transition-state theory on optB88-vdW//r2SCAN+rVV10 predicts that the reaction Mo(CO)6 → Mo(CO)5* + CO at a full inhibitor layer of acetylacetone (enol) (bound by Hacac + NH2* → C5H7O2* + NH3; 3.4 per nm²), less one molecule per cell, on amorphous Si₃N₄ with 4.3×10¹⁴ cm⁻² NH₂ and 4.3×10¹⁴ cm⁻² NH (1.16 nm² periodic slab, gas held at 10 Pa) (remark: not checked against measurements; from a constrained structure, not a true saddle; its edge-sharing tetrahedra may be unusually reactive; one patch of a glass that a learned potential made; the slab has a lower form; with estimated vibrations) has a log k (base 10, k in s⁻¹) for the surface reaction from the adsorbed state at 250 °C of -6.7.
DD-PBE0 on HSE06 geometries gives the V_O–V_O complex in monoclinic ZrO₂ (charge -1, spin 1/2, on the O site with 4 Zr at a mean 2.21 Å and the O site with 4 Zr at a mean 2.21 Å, about Ci symmetry, nucleus: Zr with 7 O at 2.03 to 2.29 Å, 3.93 Å from the atom with the most spin, mean of 2 alike) (remark: not checked against measurements) a quadrupolar coupling constant of ⁹¹Zr of -24.6 MHz.
rev-vdW-DF2 predicts that a vacancy on an outer site of N in free-standing monolayer WSi2N4 (remark: not checked against measurements) has a zero-charge defect formation energy, N₂ gas reservoir of 5.28 eV.
LAK on r2SCAN geometries gives an O atom (neighbours Ga at 1.87 Å (which has 3 O), Zn at 1.97 Å (4 O), In at 2.16 Å (5 O), Zn at 2.32 Å (5 O); 3.04 Å from the defect) at an O vacancy (charge +1; the missing O was bonded to 2 Ga and 1 Zn; nearest metals Ga at 1.6 Å, Ga at 2.0 Å, Zn at 2.3 Å, Zn at 3.5 Å and Ga at 3.6 Å) in non-crystalline In–Ga–Zn oxide with [In]:[Ga]:[Zn] = 1:1:2 (remark: not checked against measurements; a learned potential made the glass; this form is never the stable one in HSE06) a contact hyperfine parameter for O-17 of -42.1 MHz, a smallest-magnitude ¹⁷O A-tensor principal component of -29.3 MHz, a principal ¹⁷O HFCC (middle in magnitude) of -29.6 MHz and a principal ¹⁷O hyperfine coupling constant of largest magnitude of -67.4 MHz.
transition-state theory on ωB97M(2)//PBE0-D3(BJ) with Lindemann falloff predicts that the gas-phase reaction Nb((CH3)3CN)(N(CH3)2)3 → Nb((CH3)3CN)(CH3NCH2)(N(CH3)2) + HN(CH3)2 (remark: the same calculation in ωB97M-V missed its lab check on main-group rates; the saddle lies below the separated products) has a log10 of the upper-bound rate coefficient in s⁻¹ (300 °C, 100 Pa N₂ buffer gas) of -2.3.
binary-encounter-Bethe (BEB) theory on Hartree-Fock orbitals with an ωB97M-V threshold gives gaseous (SiH2O)3 (name: cyclotrisiloxane) (remark: not checked against measurements) an electron energy E_max at peak ionization cross section of 81 eV.
r2SCAN on HSE06 geometries gives F on O's site next to N on O's site in InGaZnO4 (space group P2/m) (Ga and Zn ordered in rows, charge +1, spin 1/2, on the O site with 2 Ga and 2 Zn at a mean 2.03 Å and the O site with 3 In and 1 Zn at a mean 2.12 Å, about Cs symmetry, nucleus: O with 2 Ga at 1.88 to 2.21 Å and 2 Zn at 1.96 to 1.98 Å, 2.79 Å from the atom with the most spin, mean of 2 alike) (remark: in a test radical the isotropic part was over 25% off the all-electron value) a ¹⁷O isotropic hyperfine coupling constant of -14.6 MHz and a ¹⁷O dipolar hyperfine coupling T (A∥ = a_iso + 2T) of -6.33 MHz.
r2SCAN+rVV10 with spin–orbit coupling predicts that interstitial Mo inside the layer in free-standing monolayer MoS2 (2H) under 4% biaxial tension (remark: such values missed their lab check) has a (+/0) charge transition level above the VBM of -0.05 eV, a (+/0) charge transition level below the CBM of 0.92 eV and a defect level ε(+1/0) with respect to the vacuum level of -5.95 eV.